Compound  Space group  Case  Method  Remark  Result
SnPtGe  F-43m, cubic  (110) face, film thickness 6.6 Å  PET-MAD-S 1.6 (machine-learned potential)  -  surface energy per unit area 0.82 J/m²
Ir5CuAl4  P4/mmm, tetragonal  -  DFT (PBEsol)  -  elastic stiffness constant C33 388.0 GPa; elastic stiffness constant C44 142.2 GPa; Poisson's ratio (Voigt–Reuss–Hill average) 0.279; polycrystalline longitudinal elastic wave velocity v_l 5.446 km s⁻¹; S-wave velocity of the polycrystalline material 3.015 km s⁻¹; elastic-constant Debye temperature T_D 422.9 K
ZrIr2Si  Cmcm, orthorhombic  (001) face, film thickness 10.3 Å  r2SCAN+SOC  -  vacuum work function 4.48 eV
TiPtCu4  F-43m  Ta substituting for Ti, 1 in 4  DFT (r2SCAN)  -  unit-cell parameter a 6.727 angstrom; ⟨d_NN⟩ (dopant site, 16-fold coordination) 2.818 angstrom; relative variation of the volume per atom 0.265 %
HfTiTe3  P21/m  -  DFT (PBEsol)  -  average volume per atom 25.1 Å³ per atom
Ir2Cu3Al3  P3m1, trigonal  -  DFT (LDA)  doubtful: it includes the strain energy of another functional's geometry  ΔH_f -0.35 eV/atom
Y2Ni2Sn  -  (100) film, about 7 Å thick (on the ordered crystal's own axes), with Cu for the outermost Ni  DFT (r2SCAN)  -  density of electronic states g(E) within roughly 0.2 eV on either side of the Fermi level 0.537 states/eV per atom
Hf2SnS6  P-31m, trigonal  two-dimensional structure, N = 3 layers  DFT (LDA)  -  electron affinity χ 6.11 eV